Q: What does r2SCAN linear response give for CuFeSe2 in I-42d?
A: The linear-response magnon bandwidth W is 132 meV, the Curie-Weiss temperature from linear response is -996 K and the spin-wave speed c from linear-response exchange parameters is 54.8 km/s.

Task: estimate the r2SCAN linear response result for Ni3PdO4 in Pm-3m.
Answer: linear-response magnon bandwidth W 580 meV and spin-wave speed c from linear-response exchange parameters 66.3 km/s

Task: estimate the r2SCAN linear response result for TiTc2O6 in C2/m.
Answer: linear-response magnon bandwidth W 291 meV and spin-wave speed c from linear-response exchange parameters 112.2 km/s

Task: estimate the r2SCAN linear response result for Mn2O3 in Immm.
Answer: linear-response magnon bandwidth W 208 meV, Curie-Weiss temperature from linear response 606 K and spin-wave speed c from linear-response exchange parameters 16.3 km/s
In experiments on Mn2O3 (phase not stated), the Curie-Weiss temperature is -188 K.